crystal & theory & remark & result \\
\hline
rhombohedral CdCl$_{2}$(0001) on top of orthorhombic Al$_{4}$CO$_{4}$(110) & r2SCAN+rVV10 with HSE06 band edges & - & valence offset (film less substrate) -1.80 eV; conduction offset (film less substrate) -2.15 eV \\
cubic ScN(100) on top of half-Heusler ZrCoBi(100) & r2SCAN+rVV10 with HSE06 band edges & - & valence offset (film less substrate) 0.383 eV; conduction offset (film less substrate) 0.0106 eV \\
trigonal SrMg$_{2}$As$_{2}$(0001) on top of rhombohedral FeBO$_{3}$(0001) & r2SCAN+rVV10 with HSE06 band edges & - & valence offset (film less substrate) 2.22 eV; conduction offset (film less substrate) 0.345 eV \\
cubic LiCl(100) on top of cubic MgS(100) & r2SCAN+rVV10 with HSE06 band edges & - & valence offset (film less substrate) -2.49 eV; conduction offset (film less substrate) 1.57 eV \\
cubic Cu$_{3}$TaSe$_{4}$(110) on top of cubic ScPtSb(110) & r2SCAN+rVV10 with HSE06 band edges & - & valence offset (film less substrate) -1.65 eV; conduction offset (film less substrate) -0.0359 eV \\
rhombohedral Ca$_{2}$PI(0001) on top of rhombohedral Al$_{2}$O$_{3}$(0001) & r2SCAN+rVV10 with HSE06 band edges & - & valence offset (film less substrate) 1.40 eV; conduction offset (film less substrate) -4.47 eV \\
orthorhombic ScAlN$_{2}$(010) [wurtzite (10-10)] on top of cation-ordered rock-salt Li$_{3}$NbO$_{4}$(110), lattice match 2 & r2SCAN+rVV10 with HSE06 band edges & - & valence offset (film less substrate) 2.26 eV; conduction offset (film less substrate) 0.988 eV \\
B1 NaH(100) on top of monoclinic Y$_{2}$GeO$_{5}$(10-1) & r2SCAN+rVV10 with HSE06 band edges & - & valence offset (film less substrate) 1.96 eV; conduction offset (film less substrate) 0.992 eV \\
brownmillerite Ca$_{2}$Al$_{2}$O$_{5}$(010) on top of SiO$_{2}$(001) [P4$_{1}$2$_{1}$2] & r2SCAN+rVV10 with HSE06 band edges & - & valence offset (film less substrate) 2.24 eV; conduction offset (film less substrate) -0.0260 eV \\
cubic BaSe(100) on top of trigonal SiO$_{2}$(01-11) & r2SCAN+rVV10 with HSE06 band edges & - & valence offset (film less substrate) 3.19 eV; conduction offset (film less substrate) -2.01 eV \\
R-3m AgInO2(01-12) on Pmn21 AgCd2GaS4(100) & r2SCAN+rVV10 with HSE06 band edges & - & valence offset (film less substrate) 0.0390 eV; conduction offset (film less substrate) -0.570 eV \\
hexagonal CdS(10-10) on top of cubic SrF$_{2}$(111) & r2SCAN+rVV10 with HSE06 band edges & - & valence offset (film less substrate) 3.60 eV; conduction offset (film less substrate) -3.28 eV \\
tetragonal BaCu$_{2}$O$_{2}$(100) on top of tetragonal SrCu$_{2}$O$_{2}$(100) & r2SCAN+rVV10 with HSE06 band edges & - & valence offset (film less substrate) 0.0803 eV; conduction offset (film less substrate) -0.429 eV \\
tetragonal SrO$_{2}$(001) on top of cubic SrTiO$_{3}$(100) & r2SCAN+rVV10 with HSE06 band edges & - & valence offset (film less substrate) 0.702 eV; conduction offset (film less substrate) 2.07 eV \\
trigonal HfSe$_{2}$(0001) on top of rhombohedral MgAl$_{2}$Se$_{4}$(0001) & r2SCAN+rVV10 with HSE06 band edges & - & valence offset (film less substrate) -0.585 eV; conduction offset (film less substrate) -1.54 eV \\
trigonal BaMg$_{2}$P$_{2}$(0001) on top of orthorhombic SiSe$_{2}$(100), lattice match 2 & r2SCAN+rVV10 with HSE06 band edges & - & valence offset (film less substrate) 2.07 eV; conduction offset (film less substrate) 1.17 eV \\
Imma Zn2SnO4(010) [spinel (110)] on F-43m CdS(110) & r2SCAN+rVV10 with HSE06 band edges & - & valence offset (film less substrate) -0.556 eV; conduction offset (film less substrate) 0.150 eV \\
tetragonal AlGaAs$_{2}$(100) [zincblende (110)] on top of cubic SrTiO$_{3}$(110) & r2SCAN+rVV10 with HSE06 band edges & - & valence offset (film less substrate) 3.15 eV; conduction offset (film less substrate) 1.57 eV \\
R-3 CrGeTe3(0001) on P-3m1 CaZn2P2(0001) & r2SCAN+rVV10 with HSE06 band edges & - & valence offset (film less substrate) -0.351 eV; conduction offset (film less substrate) -1.19 eV \\
P63mc ZnO(0001)A on P-3m1 AgScSe2(10-10) & r2SCAN+rVV10 with HSE06 band edges & - & valence offset (film less substrate) -1.91 eV; conduction offset (film less substrate) -0.737 eV \\
cubic CsBr(100) on top of cubic Si(100) & r2SCAN+rVV10 with HSE06 band edges & - & valence offset (film less substrate) -3.12 eV; conduction offset (film less substrate) 1.33 eV \\
cubic MgSe(100) on top of rhombohedral CaUO$_{4}$(01-12) & r2SCAN+rVV10 with HSE06 band edges & - & valence offset (film less substrate) 2.54 eV; conduction offset (film less substrate) 1.49 eV \\
P-4m2 AlInAs2(001) [zincblende (100)] on Fm-3m NiO(100) & r2SCAN+rVV10 with HSE06 band edges & - & valence offset (film less substrate) 1.49 eV; conduction offset (film less substrate) -1.74 eV \\
cubic ErAuSn(110) on top of cubic GaAs(110) & r2SCAN+rVV10 with HSE06 band edges & 4f levels left out & valence offset (film less substrate) 0.824 eV; conduction offset (film less substrate) -0.455 eV \\
tetragonal Pb$_{2}$ZrTiO$_{6}$(110) [perovskite (100)] on top of cubic MgS(100) & r2SCAN+rVV10 with HSE06 band edges & - & valence offset (film less substrate) -0.774 eV \\
R-3m CaGa2As2(10-14) on R-3c AlF3(0001) & r2SCAN+rVV10 with HSE06 band edges & - & valence offset (film less substrate) 8.43 eV; conduction offset (film less substrate) -1.92 eV \\
cubic PbS(110) on top of cubic Y$_{3}$Al$_{5}$O$_{12}$(110) & r2SCAN+rVV10 with HSE06 band edges & - & valence offset (film less substrate) 3.07 eV; conduction offset (film less substrate) -2.73 eV \\
triclinic Te$_{3}$SeO$_{8}$(001) on top of cubic RbAu(110) & r2SCAN+rVV10 with HSE06 band edges & - & valence offset (film less substrate) -3.46 eV; conduction offset (film less substrate) 0.277 eV \\
hexagonal WSe$_{2}$(0001) on top of orthorhombic BaI$_{2}$(001) & r2SCAN+rVV10 with HSE06 band edges & - & valence offset (film less substrate) 0.447 eV; conduction offset (film less substrate) -2.03 eV \\
trigonal SnSe$_{2}$(0001) on top of tetragonal Sr$_{2}$ZnN$_{2}$(001) & r2SCAN+rVV10 with HSE06 band edges & - & valence offset (film less substrate) -0.657 eV; conduction offset (film less substrate) -1.01 eV \\
orthorhombic SrZrO$_{3}$(010) on top of cubic CaSe(100) & r2SCAN+rVV10 with HSE06 band edges & - & valence offset (film less substrate) -2.61 eV; conduction offset (film less substrate) -0.153 eV \\
trigonal ZrS$_{2}$(0001) on top of trigonal CaMg$_{2}$N$_{2}$(0001) & r2SCAN+rVV10 with HSE06 band edges & - & valence offset (film less substrate) -0.651 eV; conduction offset (film less substrate) -2.29 eV \\